First-principles data

1. isolated slab with 6 metal-atom layers built from bulk P42/nmc HfO$_2$ in the (101) orientation, indexed on a 3.6 × 3.6 × 5.2 Å cell, with 2 H2O taken up on each face, doped with 1 Ti for Hf per 45 Å² cell, dopants in the second cation layer at the face with the lower vacuum level before doping: LDA on r²SCAN+rVV10 geometries (remark: the same calculation in r2SCAN+rVV10 missed its lab check; the doped film is only metastable) segregation energy from the film's middle (negative if favorable) -0.073 eV per Ti
2. a free-standing (010) film of 6 cation layers cut from polar orthorhombic (Pca21) ZrO2, polar axis c, 2×1 cell, bare, doped with 1 Ti for Zr per 54 Å² cell, dopants in the second cation layer: one-shot HSE06 on r²SCAN+rVV10 orbitals and geometries (remark: the same calculation in r2SCAN+rVV10 missed its lab check) segregation energy from the film's middle (negative if favorable) -0.431 eV per Ti
3. slab model of the monoclinic Hf$_{0.5}$Zr$_{0.5}$O$_2$ ($\bar{1}$11) surface (P21/c, free-standing, 6 cation layers), Hf and Zr in alternate planes, with 2 H2O taken up on each face, doped with 1 Ti for Hf per 44 Å² cell, dopants in the outermost cation layer at the face with the higher vacuum level before doping: r²SCAN on r²SCAN+rVV10 geometries (remark: the same calculation in r2SCAN+rVV10 missed its lab check) segregation energy from the film's middle (negative if favorable) -0.166 eV per Ti